DFT results

Task: estimate the r2SCAN meta-GGA result for trigonal MgSbAsO6 (space group P-31c) (calculated at 600 K).
Answer: intragrain lattice thermal conductivity along a for a grain size of 100 nm 5.3 W/mK, b-axis lattice thermal conductivity of a single 100 nm grain 5.3 W/mK and grain-interior phonon thermal conductivity parallel to c at 100 nm grain size 2.4 W/mK

Q: What does r2SCAN+U give for orthorhombic Mn3SiO4F2 (space group Pnma) (calculated at 600 K)?
A: The intragrain lattice thermal conductivity along a for a grain size of 100 nm is 1.5 W/mK, the b-axis lattice thermal conductivity of a single 100 nm grain is 1.7 W/mK and the grain-interior phonon thermal conductivity parallel to c at 100 nm grain size is 1.9 W/mK.

Task: estimate the r2SCAN meta-GGA result for monoclinic ZnBeSe2 (space group Cm) (calculated at 300 K).
Answer: intragrain lattice thermal conductivity along a for a grain size of 100 nm 5.8 W/mK, b-axis lattice thermal conductivity of a single 100 nm grain 9.4 W/mK and grain-interior phonon thermal conductivity parallel to c at 100 nm grain size 6.6 W/mK

Q: What does r2SCAN meta-GGA give for AuSc3O6 (space group P-1) (at 600 K)?
A: The intragrain lattice thermal conductivity along a for a grain size of 100 nm is 3.6 W/mK, the b-axis lattice thermal conductivity of a single 100 nm grain is 3.4 W/mK and the grain-interior phonon thermal conductivity parallel to c at 100 nm grain size is 2.6 W/mK.

Task: estimate the r2SCAN meta-GGA result for orthorhombic Ca4N2S (space group Cmcm) (calculated at 600 K).
Answer: intragrain lattice thermal conductivity along a for a grain size of 100 nm 2.5 W/mK, b-axis lattice thermal conductivity of a single 100 nm grain 1.7 W/mK and grain-interior phonon thermal conductivity parallel to c at 100 nm grain size 1.8 W/mK

Q: What does r2SCAN+U give for AgFeO2 (space group C2/c) (at 600 K)?
A: The intragrain lattice thermal conductivity along a for a grain size of 100 nm is 3.0 W/mK, the b-axis lattice thermal conductivity of a single 100 nm grain is 3.9 W/mK and the grain-interior phonon thermal conductivity parallel to c at 100 nm grain size is 4.4 W/mK.

Task: estimate the r2SCAN meta-GGA result for monoclinic ZnSnO2 (space group C2/m) (calculated at 300 K).
Answer: intragrain lattice thermal conductivity along a for a grain size of 100 nm 0.73 W/mK, b-axis lattice thermal conductivity of a single 100 nm grain 2.9 W/mK and grain-interior phonon thermal conductivity parallel to c at 100 nm grain size 1.1 W/mK

Task: estimate the r2SCAN+rVV10 result for tetragonal Ba4PdP2 (space group I-42d) (calculated at 300 K).
Answer: intragrain lattice thermal conductivity along a for a grain size of 100 nm 0.92 W/mK, b-axis lattice thermal conductivity of a single 100 nm grain 0.92 W/mK and grain-interior phonon thermal conductivity parallel to c at 100 nm grain size 1.1 W/mK